DFT results

[DFT-LDA] CuGe3Te4 (Cmmm), uniaxially strained by +1.6% along [001], zero transverse strain: density of states within about 0.2 eV of the Fermi level = 0.399 states/eV per atom, energy relative to the unstrained cell = 2.136 meV/atom, uniaxial stress, positive in tension = 1.716 GPa
[DFT (PBEsol)] ZrMoCN (P3m1), +1.5% uniaxial strain along [0001]: density of states within about 0.2 eV of the Fermi level = 0.665 states/eV per atom, mean Fermi velocity = 3.315 10⁵ m/s, energy relative to the unstrained cell = 2.560 meV/atom, uniaxial stress, positive in tension = 5.270 GPa